Compound	Symmetry	System	Functional	Result
Hf-Ti-Pd-Cu compound Hf2Ti2PdCu	Cmmm, orthorhombic	-2.4% biaxial strain in the (001) plane	DFT (PBEsol)	DOS within ~0.2 eV of E_F 0.639 states/eV per atom; energy difference ΔE with respect to the unstrained lattice 11.79 meV/atom; mean in-plane stress σ_∥ (positive = tensile) -4.606 GPa
Sn4Hg2S3Te3	Pm, monoclinic	-	DFT (r2SCAN)	CBM effective mass 0.18 m0